First-principles data

Within DD-RSH-CAM, an Ir atom occupying a Ga lattice site (IrGa) in zinc-blende AsGa is found to have an E_ZPL (hole capture, initial charge -1) of 1.04 eV, a Franck-Condon shift dFC for capture of a hole by a center of charge -1 of 0.17 eV, an average phonon energy for hole capture in charge state -1 of 22 meV, a lower bound on the electron–phonon coupling strength (Huang–Rhys S) for hole capture at defect charge -1 of 7.5, a classical NMP hole-capture barrier (initial charge state -1) of 1.14 eV and an emission maximum assuming radiative hole capture by a center of charge -1 of 0.87 eV.
Within harmonic transition-state theory on rev-vdW-DF2, *CCN → *C2 + *N over Ru(10-15) (remark: this method missed its lab check on barriers) is found to have a log10(kf/s⁻¹) at 200 °C of -2.3, a log10(kf/s⁻¹) at 300 °C of 0.3, a log10(kf/s⁻¹) at 400 °C of 2.2 and a log10 of the reverse rate constant in s⁻¹ at 300 °C, per site at unit coverages of -8.0.
CH2CHCHCHO on the (111) surface of rhodium was studied in optB88-vdW//rev-vdW-DF2 (remark: the same calculation in rev-vdW-DF2 missed its lab check), where its formation energy E_f with respect to gaseous CH4, H2O and H2 equals 3.19 eV.
the forward step Al(N(CH3)3)* → Al* + N(CH3)3* on the mixed Al/Ni-terminated NiAl(110) surface was studied in harmonic transition-state theory on RPBE//rev-vdW-DF2, where its log10(kf/s⁻¹) at 200 °C equals 4.6, its log10(kf/s⁻¹) at 300 °C equals 6.2, its log10(kf/s⁻¹) at 400 °C equals 7.4 and its log10 of the reverse rate constant in s⁻¹ at 300 °C, per site at unit coverages equals 11.8.
Within transition-state theory with Eckart tunneling on ωB97M-V//ωB97X-D3(BJ), the gas-phase reaction SiCl(CH3)3 + SiH3NHSiH3 → Si(CH3)3(N(SiH3)2) + HCl (second reactant: a molecular model of an imide bridge; surface modeled: silicon nitride) (remark: not checked against measurements) is found to have a log₁₀ of the rate coefficient in cm³ molecule⁻¹ s⁻¹ at 100 °C in the high-pressure limit of -33.4, a log₁₀ of the rate coefficient in cm³ molecule⁻¹ s⁻¹ at 200 °C in the high-pressure limit of -29.7, a log₁₀ of the rate coefficient in cm³ molecule⁻¹ s⁻¹ at 300 °C in the high-pressure limit of -27.2 and a log₁₀ of the rate coefficient in cm³ molecule⁻¹ s⁻¹ at 400 °C in the high-pressure limit of -25.5.
Within r2SCAN on r2SCAN+rVV10 geometries, a Si atom (in ClH2Si; bonded to 2 H and Cl, and to 3 Cu of the surface) of reacted SiH3Cl (split into ClH2Si (on Cu) and H (on Cu)) on clean (111) surface of copper (adsorption density 1.14 nm⁻²) (remark: other products may be lower) is found to have a Bader effective charge of silicon in the ground state of 1.83 e, a Bader charge on Si in the core-hole state, including the charge of the hole of 0.91 e and an increase in the adsorbate's Bader electron population with the core hole (an overestimate of the charge transfer) of 1.03.
An O atom (bonded to 1 In, 1 Ga and 2 Zn; 3.44 Å from the defect) at an O vacancy (charge 0; the missing O was bonded to 2 In and 1 Zn; nearest metals In at 1.3 Å, In at 2.2 Å, Zn at 2.8 Å, Ga at 3.2 Å and In at 3.5 Å) in amorphous In-Ga-Zn oxide (In:Ga:Zn = 3:1:1) was studied in DFT (r2SCAN) (remark: not checked against measurements; a learned potential made the glass; includes a lasting rearrangement of the glass; with the core hole its sign may differ), where its initial-state ΔBE(O 1s) vs. the O mean in the defect-free film equals 0.73 eV and its initial-state chemical shift of the O 1s XPS binding energy from the same atom's defect-free value equals 0.26 eV.
The N–N complex (NO–NO) in baddeleyite-type HfO2 (charge +2, spin 1, on the O site with 3 Hf at a mean 2.08 Å and the O site with 3 Hf at a mean 2.08 Å, about C1 symmetry, nucleus: O with 4 Hf at 2.15 to 2.25 Å, 2.84 Å from the atom with the most spin) was studied in hybrid DFT (HSE06) (remark: the sign means little, as η is near 1), where its oxygen-17 quadrupole coupling constant (QCC) equals -0.73 MHz and its asymmetry of the EFG tensor equals 0.94.
Within harmonic transition-state theory on rev-vdW-DF2, the reaction HBr* → Br* + H* on Si-terminated ZrSi2(021) (axes c < a < b) (remark: this method missed its lab check on barriers; the saddle is mainly another motion than the bond's breaking) is found to have a log10(kf/s⁻¹) at 200 °C of 12.2, a log10(kf/s⁻¹) at 300 °C of 12.4, a log10(kf/s⁻¹) at 400 °C of 12.6, a log10 of the reverse rate constant in s⁻¹ at 300 °C, per site at unit coverages of -4.6 and a log₁₀ of the surface reaction probability per collision from the gas phase at 300 °C of -0.2.
Within LAK on r2SCAN geometries, an H atom (neighbours In at 1.80 Å (which has 4 O), In at 2.22 Å (5 O); nearest O at 2.63 and 2.67 Å) at an O vacancy holding one H (charge 0; as H on metal; the missing O was bonded to 3 In and 1 Ga; nearest metals In at 2.2 Å, Ga at 2.5 Å, In at 2.7 Å, In at 2.9 Å and Zn at 3.4 Å) in amorphous In-Ga-Zn-O (In:Ga:Zn = 5:1:6) (remark: a learned potential made the glass; it may ionize in a larger cell; this form is never the stable one in HSE06) is found to have a s contribution to the local spin moment in the PAW sphere of 0.002 electrons.
Within r2SCAN+rVV10//rev-vdW-DF2, AlO on the (111) surface of molybdenum (remark: the same calculation in rev-vdW-DF2 missed its lab check) is found to have a formation energy relative to Al(s), H2O(g) and H2(g) of -2.89 eV.
Within r2SCAN + transition-state theory, an O vacancy in amorphous In-Ga oxide (In:Ga = 1:2) (180-atom sample no. 8) (remark: a learned potential made the glass; not checked against measurements; corrected for the glass's own relaxation; a lower path may be missing) is found to have a log10 D (cm²/s) at 100 °C, EF at the CBM, with trapping in charge state 0 of -26.8, a log10 D (cm²/s) at 200 °C, EF at the CBM, with trapping in charge state 0 of -21.1, a log10 D (cm²/s) at 300 °C, EF at the CBM, with trapping in charge state 0 of -17.3 and a log10 D (cm²/s) at 400 °C, EF at the CBM, with trapping in charge state 0 of -14.8.
the aqueous cleavage of the Hf-O bond of Hf(OH)3-OSi(OH)3 (a cluster model of a silicate of Hf) by HF (3 further explicit waters, etchant at 1 mol/L, a path on which the metal first binds the new group) was studied in LC-ωPBE-D3(BJ)/SMD//B3LYP-D4 (remark: this method missed its lab check; the change with temperature is unreliable; the metal has fewer neighbors than in many solids, so may react far more easily than its film; the metal may hold too few waters; ωB97M-V's barriers on metals are below measured ones; forms with a further bridge, which can be much lower, were left out), where its log10 of the per-bond transition state theory rate in s⁻¹ at 80 °C in 1 M etchant equals 3.8.
The reaction O-H* + Hf(NMe2)4 → O-Hf(NMe2)3* + HNMe2 (Hf(NMe2)4 = tetrakis(dimethylamido)hafnium) at a full inhibitor layer of acetylacetone (enol) (bound by Hacac + OH* → C5H7O2* + H2O; 3.1 per nm²), less one molecule per cell, on amorphous Ta2O5 with 4.7 OH/nm² (A = 1.27 nm², P = 10 Pa) was studied in transition-state theory on rev-vdW-DF2//r2SCAN+rVV10 (remark: not checked against measurements; one patch of a glass that a learned potential made; other bonds change too; the slab has a lower form; with estimated vibrations), where its log10(r_net / s⁻¹) per site at 150 °C, competing reactions neglected equals 4.1, its log10(r_net / s⁻¹) per site at 250 °C, competing reactions neglected equals 4.1 and its log10(r_net / s⁻¹) per site at 350 °C, competing reactions neglected equals 4.0.
A Zn atom (bonded to 4 O at 1.90 to 2.11 Å) in amorphous In-Ga-Zn-O (In:Ga:Zn = 1:1:2) (quenched structure 2, no defects) was studied in HSE06 on r2SCAN geometries (remark: such values missed their lab check; a learned potential made the glass), where its ⁶⁷Zn quadrupolar coupling constant C_Q equals 39.4 MHz.
the gas-phase reaction WCl2(NH2)4 → WCl2(NH2)3 + NH2 was studied in CCSD(T)//PBE0-D3(BJ) (remark: not checked against measurements), where its bond dissociation enthalpy at 298 K equals 199.9 kJ/mol.
Within RPBE//rev-vdW-DF2, NH3 adsorbed on Hf/N-terminated HfN(100) (remark: the same calculation in rev-vdW-DF2 missed its lab check; the program warned about an electronic state) is found to have an adsorption energy E_ads (negative = bound) of -0.59 eV.
MoF3 adsorbed on the Mo/N-terminated (001) surface of β-Mo2N was studied in detailed balance with unit sticking on RPBE//rev-vdW-DF2 (remark: the same calculation in rev-vdW-DF2 missed its lab check on binding energies), where its log10 k_des (s⁻¹) at 200 °C equals -15.8, its log10 k_des (s⁻¹) at 300 °C equals -9.8 and its log10 k_des (s⁻¹) at 400 °C equals -5.6.
Within transition-state theory on optB88-vdW//r2SCAN+rVV10, the reaction O-H* + HfCp2Me2 → O-Hf(C5H5)2Me* + CH4 (HfCp2Me2 = bis(cyclopentadienyl)dimethylhafnium) on a-MoO3 with 4.1 OH/nm² (Mo native oxide model) (A = 1.46 nm², P = 10 Pa) (remark: r2SCAN+rVV10 missed its lab check on sticking probabilities; an upper limit; from a constrained structure, not a true saddle; one patch of a glass that a learned potential made; with estimated vibrations) is found to have a log10 of the rate constant from the adsorbed state in s⁻¹ at 250 °C of 5.2.
oxygen-vacancy–hydrogen complex near the interface of an amorphous Al2O3 film on amorphous InGa3Zn2O8 (0.7 Å from interface 1 on the amorphous Al2O3 side) was studied in DFT (r2SCAN) (remark: one site in one model; one charge is only metastable; the passivant doesn't stay bonded at the defect; includes a wider rearrangement of the stack; the same calculation in HSE06 missed its lab check), where its (+3/+1) charge transition level above the a-InGa3Zn2O8 VBM equals 2.23 eV.
an O vacancy with added F near the interface of HfO2/SiO2 on Si0.75Ge0.25(001) strained to Si (within the amorphous SiO2 network, 0.1 Å beyond interface 1, where the upper (001) surface of Si0.75Ge0.25 joins it) was studied in hybrid DFT (HSE06) (remark: one site in one model; not checked against measurements), where its passivation energy referenced to molecular F2 (negative = exothermic, EF at mid-gap of Si0.75Ge0.25) equals -3.22 eV and its passivation reaction energy (negative if exothermic) from HF, releasing 1/2 H2 (Fermi level at mid-gap of Si0.75Ge0.25) equals -0.32 eV.
Within DFT (r2SCAN), Al,Y-codoped polar orthorhombic (Pca2_1) ZrO2 with Al on 3.12% and Y on 3.12% of the cation sites and compensating vacancies on 1.56% of the O sites (zero stress, single Zr30AlYO63 SQS, lowest-energy unconstrained switching path found, 32 f.u. reversed) (remark: not checked against measurements) is found to have an energy barrier for polarization reversal of 14.8 meV per formula unit.
the electron-induced heterolytic dissociation CF3COOH → CF3⁻ + HOCO⁺ in the gas phase (parent molecule: trifluoroacetic acid) was studied in CCSD(T)//ωB97X-D3(BJ) (remark: not checked against measurements), where its thermodynamic threshold energy at 0 K equals 10.13 eV.
Within r2SCAN+rVV10, a zero-bias MIM junction of FE Hf0.5Zr0.5O2(001) (Pca2_1) with Ir(110) on both sides (8 cation monolayers, chemically ordered, fcc Ir epitaxially strained to the ferroelectric, atomically sharp interfaces, monodomain, P referenced to the Fm-3m fluorite phase, layers counted along P) (remark: not checked against measurements) is found to have a local density of states at the Fermi energy in cation plane 1 of 0.048 per eV per cation, a local density of states at the Fermi energy in cation plane 2 of 0.0037 per eV per cation, a local density of states at the Fermi energy in cation plane 3 of 0.00020 per eV per cation, a local density of states at the Fermi energy in cation plane 4 of 1.5e-05 per eV per cation, a local density of states at the Fermi energy in cation plane 5 of 2.7e-05 per eV per cation and a local density of states at the Fermi energy in cation plane 6 of 0.00036 per eV per cation.